DFT results

Task: estimate the HSE06 hybrid DFT result for Ga replacing Mg next to a H interstitial in rock-salt MgO (charge +1, spin 1/2, about C4v symmetry, nucleus: O with 1 H at 1.03 Å and 5 Mg at 1.93 to 2.18 Å, 1.03 Å from the atom with the most spin) (remark: this charge is never the stable one).
Answer: isotropic part of the ¹⁷O hyperfine tensor -168 MHz, uniaxial hyperfine constant b of the oxygen-17 nucleus (A∥ = a + 2b) -28.5 MHz, C_Q(¹⁷O) -5.00 MHz, η_EFG 0.00, N↑ − N↓ in the atom's Voronoi cell 0.156 electrons and local s-channel spin population (PAW-sphere projection) 0.018 electrons

Q: What does LAK on r2SCAN geometries give for an O atom (bonded to 4 In; to 3 In without the defect; 2.63 Å from the defect) at an O vacancy holding two H (charge +2; as one H on metal and a hydroxyl; the missing O was bonded to 3 In and 1 Zn; nearest metals In at 2.1 Å, In at 2.1 Å, In at 2.6 Å, Zn at 2.9 Å and In at 3.2 Å) in amorphous oxide of In and Zn in the atomic ratio 2:1 (remark: such values missed their lab check; a learned potential made the glass)?
A: The ¹⁷O QCC (C_Q) is 3.41 MHz.